First-principles data

With rev-vdW-DF2, we obtain for Cu(acac)2 adsorbed on Al-terminated θ-CuAl2(001) precovered with 21.9 Cu per nm² (1.83 nm² cell, acac: acetylacetonate) (remark: the surface itself rearranges; the layer rearranges into a lower form than its reference; an adsorbed state may be short-lived; it may split as it lands; the layer is metastable) a Bader net charge Q_ads of -0.85 e, a change in work function due to adsorption of -0.56 eV and a highest harmonic wavenumber of the adsorbate of 3062 cm-1.
With r2SCAN+rVV10, we obtain for surface-fluorinated α-Al2O3(0001) having 15.3 bridge-bonded F/nm² and then taking up 1.5 HF/nm² (in-plane supercell area: 1.37 nm2) (remark: a rebuilt layer, which a real surface needn't reach; from a provisional projection) a bond-averaged ICOHP before surface treatment for the surviving backbonds to F and O of a surface Al atom to which the treatment attaches 1 new F of -4.71 eV and an average ICOHP of intact back bonds to F and O after modification, for surface Al bonded to 1 added F of -5.05 eV.
With r²SCAN, we obtain for an O atom (bonded to 3 Ga; 2.65 Å from the defect) at an O vacancy (charge +2; the missing O was bonded to 2 Ga and 2 Zn; nearest metals Ga at 1.8 Å, Zn at 2.3 Å, Zn at 2.6 Å, Ga at 2.6 Å and Zn at 3.0 Å) in amorphous oxide of Ga and Zn in the atomic ratio 2:1 (remark: not checked against measurements; a learned potential made the glass; includes a lasting rearrangement of the glass; without the cell's charged background, about 0.2 eV higher per unit of positive charge; with the core hole its sign may differ) an initial-state contribution to the O 1s binding energy shift from the average over O atoms in the defect-free film of 0.77 eV and an O 1s BE shift (initial state only, same atom, defective minus pristine) of 0.33 eV.
With binary-encounter-Bethe (BEB) theory on Hartree-Fock orbitals with an ωB97M-V threshold, we obtain for gaseous AlCpMe2 (name: (cyclopentadienyl)dimethylaluminium) (remark: not checked against measurements) a total ionisation cross section σ_ion for 10 eV electrons of 0.476 Å², a total ionisation cross section σ_ion for 12 eV electrons of 1.40 Å², a total ionisation cross section σ_ion for 15 eV electrons of 3.30 Å², a total ionisation cross section σ_ion for 20 eV electrons of 7.65 Å², a total ionisation cross section σ_ion for 30 eV electrons of 13.9 Å² and a total ionisation cross section σ_ion for 50 eV electrons of 18.8 Å².
With CCSD(T)//ωB97X-D3(BJ), we obtain for the gas-phase reaction WF6 + Si(NH2)3 → WF5 + SiF(NH2)3 (second reactant: a molecular model of a K centre, which is a threefold Si with an unpaired electron; surface modeled: silicon nitride) (remark: not checked against measurements; the pair has a much lower bound form, so the molecule may stay on the site instead; strong spin-orbit coupling is left out) a molar reaction enthalpy ΔrH at T = 298 K of -194.9 kJ mol⁻¹.
With r2SCAN+rVV10, we obtain for the band of the Si-O stretch of OH bonded to Si (mixed with the motion of the slab's own bonds; bend of OH bonded to Si; the higher in wavenumber of 2 such; one mode per cell) at the reacting site after the step O-H* + SiPh(OMe)3 → O-SiPh(OMe)2* + MeOH on hydroxylated (101) face of α-cristobalite SiO2 with 4.9 OH nm⁻² present as single silanols (slab model with a cell area of 1.6 nm²) (remark: not checked against measurements; the product may have lower forms) a per-cell infrared absorption intensity for light polarized normal to the surface of 17 km/mol.
Calculations on vacant O site in amorphous In–Ga–Zn oxide (In:Ga:Zn = 2:3:1) (174-atom cell, configuration 1, Fermi energy at the conduction band edge, ½O2 reference) with r²SCAN (remark: a learned potential made the glass; not checked against measurements) yield an E_form (q = +2, most stable site) of 1.82 eV and an E_form (q = 0, most stable site) of 2.84 eV.
With LAK on r2SCAN geometries, we obtain for an H atom (of a hydroxyl; nearest O at 0.976 and 2.23 Å; its O has Zn at 2.05 Å (which has 4 O), Ga at 2.06 Å (5 O), In at 2.59 Å (6 O)) at interstitial H (charge +1; as a hydroxyl; nearest metals Ga at 2.4 Å, Zn at 2.5 Å, Zn at 2.6 Å, In at 2.9 Å and Zn at 2.9 Å) in amorphous InGaZnO4 quenched at 270 K/ps (remark: such values missed their lab check, which had only other elements; a learned potential made the glass; includes a lasting rearrangement of the glass) an electric quadrupole coupling constant C_Q of the ²H nucleus of 0.265 MHz and an electric-field-gradient (EFG) asymmetry η of 0.02.
With r2SCAN-D4//PBE0-D3(BJ), we obtain for the gas-phase reaction cyclo[CH2CH2CH2CH2CH2CH2CHCH] → cyclo[CH2CH2CH2CH2CHCHCHCH] + H2 (remark: the same calculation in ωB97M-V missed its lab check on main-group barriers) an enthalpy of activation at 298 K for a single step of 237.0 kJ mol⁻¹.
With optB86b-vdW on r2SCAN geometries, we obtain for interstitial Ag in CoSi2 (Fm-3m) (remark: not checked against measurements; it pushes an atom of Co off its site) an impurity formation energy of Ag with μ_Ag = E_bulk(Ag) of 2.32 eV.
With RPBE//rev-vdW-DF2, we obtain for the reaction Ru(CH3NC(CH3)NCH2)(Me-amd)* → Ru(Me-amd)* + CH3NC(CH3)NCH2* on Ru/Si-terminated CsCl-type RuSi(110) (Me-amd: N,N'-dimethylacetamidinate) (remark: no saddle, and the path may rise further) an energy barrier of the proposed pathway from the adsorbed reactant of 0.88 eV.
Calculations on a Si interstitial defect (Si_i) in InAl7N8 (Cm) (ordered alloy) with r²SCAN (remark: the spin is unsure; a lower state may be missing; the guest may have taken a host atom's site) yield a number of unpaired electrons in the +4 charge state of 0.0.
Calculations on the coherent (111) twin boundary in Al (Fm-3m) (εzz = −3% (z ∥ plane normal), enthalpy at the corresponding fixed σzz) with LDA on r2SCAN geometries (remark: not checked against measurements) yield a planar fault energy of 71.3 mJ/m².
With binary-encounter-Bethe (BEB) theory on Hartree-Fock orbitals with an ωB97M-V threshold, we obtain for gaseous InMe(OEt) (name: ethoxo(methyl)indium) (remark: not checked against measurements) a total ionisation cross section σ_ion for 8 eV electrons of 0.0830 Å², a total ionisation cross section σ_ion for 10 eV electrons of 0.394 Å², a total ionisation cross section σ_ion for 12 eV electrons of 0.922 Å², a total ionisation cross section σ_ion for 15 eV electrons of 2.13 Å², a total ionisation cross section σ_ion for 20 eV electrons of 5.07 Å² and a total ionisation cross section σ_ion for 30 eV electrons of 9.28 Å².
Calculations on ZrO2 with the tetragonal P42/nmc structure (coherent with the (001) plane of the polar phase at -2% biaxial strain, in its own most stable orientation) with GGA-PBEsol (remark: not checked against measurements) yield a pseudocubic short-axis length of 4.950 angstrom, a median of the three pseudocubic lattice parameters of 5.106 angstrom and a longest pseudocubic lattice parameter of 5.152 angstrom.
Calculations on La2C2Cl (C2/c) (crystal structure from r²SCAN, cell edges b, c, a in order of increasing length) with LAK + Boltzmann transport with a constant relaxation time (remark: the same calculation in r2SCAN missed its lab check on Hall coefficients for a constant mean free path; the mean Hall coefficient's sign depends on the scattering that is assumed; so anisotropic that a polycrystal's value can lie far from the mean; numerically unsure, as it hardly conducts in one direction) yield a directionally averaged low-field Hall coefficient R0 at T = 295 K of -7.60 ×10⁻¹⁰ m³/C.
With PBE0-D3(BJ)//ωB97X-D3(BJ), we obtain for gas-phase WFCl4 fragmenting into WFCl3 and atomic chlorine (remark: not checked against measurements) a bond dissociation energy at 0 K of 3.08 eV.
Calculations on the reaction O-H* + Ru(tmm)(CO)3 → O-Ru(CO)3(tmm·H)* (Ru(tmm)(CO)3 = tricarbonyl(trimethylenemethane)ruthenium) on amorphous HfO2 with 6.7 OH/nm² (1.19 nm² periodic slab model) with ωB97M-V//r2SCAN+rVV10 (remark: r2SCAN+rVV10 missed its lab check on barriers; one patch of a glass that a learned potential made) yield an activation barrier relative to the adsorbed state of 1.49 eV and an apparent barrier (transition state vs. separated reactants) of 0.55 eV.
Calculations on Be-Si co-doped wurtzite AlN with 4.17% Be and 4.17% Si on the cation sites (zero external stress, random alloy modelled by one Al44Be2Si2N48 SQS, no domain walls) with r²SCAN (remark: the same calculation in r2SCAN+rVV10 missed its lab check) yield a piezoelectric strain constant d33 of 4.7 pm/V, a piezoelectric strain constant d31 of -1.9 pm/V, a piezoelectric strain constant d15 of -2.1 pm/V and an effective thin-film piezoelectric constant d33,f, clamped in plane, along c of 3.67 pm/V.
Calculations on an O atom (bonded to 1 Ga and 2 Zn; 2.43 Å from the defect) at an O vacancy holding one H (charge -1; as H on metal; the missing O was bonded to 1 In, 2 Ga and 1 Zn; nearest metals Ga at 1.6 Å, In at 1.8 Å, Ga at 2.1 Å, Zn at 2.6 Å and Zn at 3.6 Å) in amorphous mixed oxide of indium, gallium and zinc in the atomic proportions 1:2:1 with r²SCAN (remark: not checked against measurements; a learned potential made the glass; metals trap two of the electrons, and in HSE06 such forms are almost never as stable as charge +1; without the cell's charged background, about 0.2 eV higher per unit of positive charge; with the core hole its sign may differ) yield an initial-state contribution to the O 1s binding energy shift from the average over O atoms in the defect-free film of -0.42 eV and an O 1s BE shift (initial state only, same atom, defective minus pristine) of -0.05 eV.
With a collision-limit estimate on ωB97M-V//PBE0-D3(BJ) with Lindemann falloff, we obtain for the gas-phase reaction MoOF → MoO + F (remark: not checked against measurements) a log10(k_max / s⁻¹) at 300 °C in 100 Pa N2, with k_max an upper bound on the rate constant of -43.3.
With HSE06-D3//r2SCAN+rVV10, we obtain for SF6 on the clean bixbyite In2O3(111) surface (0.56 intact molecules per nm²) (remark: not checked against measurements) an energy of adsorption, negative when adsorption is favorable of -0.36 eV.
Calculations on LaNi4Si (Cmmm) (r2SCAN-relaxed structure, c < a < b) with r2SCAN + Boltzmann transport with a constant relaxation time (remark: this method missed its lab check on Hall coefficients for a constant mean free path) yield a weak-field ordinary Hall coefficient at 295 K with the magnetic field along the a axis of -0.148 ×10⁻¹⁰ m³/C, an ordinary Hall coefficient R0 at 295 K in a weak field parallel to b (negative for electron-like carriers) of 0.733 ×10⁻¹⁰ m³/C, a low-field ordinary RH (295 K, H ∥ c) of -3.17 ×10⁻¹⁰ m³/C and a directionally averaged low-field Hall coefficient R0 at T = 295 K of -0.860 ×10⁻¹⁰ m³/C.
Calculations on the reaction Ru(EtCp)(dmpd)* → Ru(cyclo[C(CHCH3)CHCHCHCH])(dmpd)* + H* on Ru(0001) precovered with 7.5 O per nm² (1.59 nm² cell, dmpd: 2,4-dimethylpentadienyl) with r2SCAN+rVV10//rev-vdW-DF2 (remark: the same calculation in rev-vdW-DF2 missed its lab check on clean surfaces' barriers; the barrier may be too high, as the path starts above the reactants' lowest state) yield an ETS − EIS, with the adsorbed reactant as initial state of 1.00 eV and a transition-state energy relative to that on the clean surface, both referenced to the gas phase of 0.82 eV.